Crystal & Space group & Case & Functional & Remark & Overall reaction energy per atom removed [eV] \\
\hline
sixfold-coordinated site on GaF3(01-12) & - & reaction Ga* + 3 F* + Hhfac(g) → Ga vacancy + GaF2(hfac)(g) + HF(g) at a top Ga atom (originally bonded to 6 F), surface area of 2.01 nm² per cell & r²SCAN+rVV10 & this method missed its lab check on which materials etch & 3.81 \\
bulk LaF3 & P-3c1 & etch reaction LaF3(s) + 2 NMe3(g) → LaF3(NMe3)2(g) & HSE06-D3(BJ)//r²SCAN+rVV10 & only r2SCAN+rVV10 has a lab check's verdict & 2.39 \\